DFT results

Calculations on BiAlO3 (space group #148) with r2SCAN+D3(BJ) yield a cell volume per atom of 14.1 A^3/atom.
With HSE06, we obtain for HfCrSi2C4 (space group #156) a softest optical mode frequency at q = 0 (negative if unstable) of 50.55 cm⁻¹.
Calculations on Pb4SSeTe2 (space group #160) with HSE06 yield a calculated Eg^dir of 2.004 eV.
With PBEsol+SOC, we obtain for FeSnF6 (space group #148) a magnetization M of 0.50 μB per atom.